Computed values

NaBiTe₂ (R-3m) / PET-MAD-S 1.6 (machine-learned potential) / formation energy: -0.66 eV/atom
Al₂GaB₂P₅ (Cm), +4.5% uniaxial strain along [010], other dimensions held / DSH / calculated minimum vertical band gap: 1.617 eV
Ti₂AlSn (I-4m2) / DFT (PBEsol) / Debye temperature from elastic constants: 444.6 K
W₂ZnO₄ (Fd-3m), -1.5% biaxial strain in the (111) plane / HISS / calculated band gap: 0.00 eV
Sr2TeH2 (I4/mmm) / HSE06 hybrid DFT / calculated minimum vertical band gap: 2.663 eV
SiN₂ (Pa-3), +2.4% biaxial strain in the (001) plane / HSE06 hybrid DFT / calculated band gap: 6.42 eV
LiBC₄As₄ (P-43m) / DFT-LDA / mean electronic dielectric constant ε_∞: 3.436 / zero-frequency electronic refractive index (directional average): 1.854 / Δn (n_e − n_o): 0.000
BaAs₂N (C2/m) / r2SCAN meta-GGA / average N-site bond length (3 nearest neighbors): 1.803 Å